compound & case & theory & remark & ⁷¹Ga quadrupole coupling constant (C_Q) [MHz] \\
\hline
InGaZnO$_4$ (amorphous, low density, 5.53 g/cm³) & Ga atom (bonded to 4 O; 2.51 Å from the defect) at an O vacancy holding two H (charge +2; as one H on metal and a hydroxyl; the missing O was bonded to 2 In and 1 Zn; nearest metals In at 2.1 Å, In at 2.1 Å, Zn at 2.6 Å, Zn at 3.6 Å and Zn at 3.6 Å) & LAK on r2SCAN geometries & such values missed their lab check; a learned potential made the glass & -18.1 \\